amorphous gallium zinc oxide with an atomic Ga:Zn ratio of 1:1, O atom (bonded to 1 Ga and 3 Zn; 2.97 Å from the defect) at interstitial H (charge -1; as H on metal; nearest metals Zn at 1.6 Å, Zn at 1.8 Å, Ga at 2.8 Å, Zn at 2.9 Å and Zn at 2.9 Å)
functional: HSE06 on r2SCAN geometries
remark: such values missed their lab check; a learned potential made the glass; usually not the lowest form at this charge
nuclear quadrupole coupling constant C_Q of ¹⁷O: -3.05 MHz

In-Ga-Zn oxide (amorphous, 2:3:1 metal atomic ratio), O atom (bonded to 1 In and 2 Ga; 3.39 Å from the defect) at an O vacancy (charge 0; the missing O was bonded to 2 In, 1 Ga and 1 Zn; nearest metals In at 1.9 Å, Ga at 2.2 Å, Zn at 2.4 Å, In at 2.8 Å and Ga at 3.5 Å)
functional: r2SCAN
remark: such values missed their lab check; a learned potential made the glass
nuclear quadrupole coupling constant C_Q of ¹⁷O: 6.06 MHz
electric-field-gradient (EFG) asymmetry η: 0.29